First-principles data

LaBN<sub>2</sub> (space group P-1), O substitutional on N (site 5 of 6), substituted fraction x = 1/12 by PBEsol → lattice parameter a 6.535 angstrom, unit-cell edge length b 6.864 angstrom, c-axis length 7.777 angstrom, mean dopant–nearest-neighbour distance 1.409 angstrom, relative variation of the volume per atom -0.152 %
ordered Sr<sub>0.8</sub>Ca<sub>0.2</sub>Cl<sub>2</sub> (space group Immm) by PBEsol → lattice parameter a 4.857 angstrom, unit-cell edge length b 6.862 angstrom, c-axis length 24.20 angstrom
CaS (calcium sulphide) (space group R-3m), As substitutional on S, +1.2% biaxial strain in the (111) plane, 1/16 doping by PBE → lattice parameter a 4.086 angstrom, c-axis length 9.841 angstrom, average distance from the dopant site to its 6 nearest neighbors 2.938 angstrom, relative variation of the volume per atom 0.146 %
ordered Hf<sub>0.5</sub>Zr<sub>0.5</sub> (space group R-3m) by PBE → lattice parameter a 3.187 angstrom, c-axis length 15.62 angstrom, mass per unit volume 9.784 g cm⁻³, average nearest-neighbour interatomic distance 3.187 angstrom, minimum interatomic distance 3.187 angstrom
Ta<sub>2</sub>O<sub>5</sub> (tantalum(V) oxide) (space group Cmmm), F substitutional on O (site 2 of 3), doped with 10% fluorine by PBE → lattice parameter a 4.057 angstrom, unit-cell edge length b 12.85 angstrom, c-axis length 3.858 angstrom, average distance from the dopant site to its 3 nearest neighbors 2.248 angstrom, relative variation of the volume per atom 1.552 %
ordered NaCl<sub>0.6</sub>Br<sub>0.4</sub> (space group C2/m) by PBEsol → lattice parameter a 12.79 angstrom, unit-cell edge length b 5.739 angstrom, c-axis length 9.050 angstrom, mass per unit volume 2.692 g cm⁻³, average nearest-neighbour interatomic distance 2.805 angstrom, ∠(a, c) of the conventional cell 134.9 degrees
AlGaZnO<sub>4</sub> (space group Imma), Au substitutional on Zn, substituted fraction x = 1/4 by r2SCAN → lattice parameter a 5.776 angstrom, unit-cell edge length b 5.894 angstrom, c-axis length 8.372 angstrom, average distance from the dopant site to its 4 nearest neighbors 2.125 angstrom, relative variation of the volume per atom 3.160 %
AlBAs<sub>2</sub>, thin film exposing the (11-20) face, approximately 9 Å thick, {110} in cubic notation by PBE → lattice parameter a 6.440 angstrom, unit-cell edge length b 6.605 angstrom, average nearest-neighbour interatomic distance 2.167 angstrom, z<sub>max</sub> − z<sub>min</sub> of the atomic positions 8.376 angstrom